Computed values

We ran LDA on rhombohedral AlB4P5 (space group R3m) and found that its average DOS within approximately ±0.2 eV of the Fermi level is 0.114 states/eV per atom.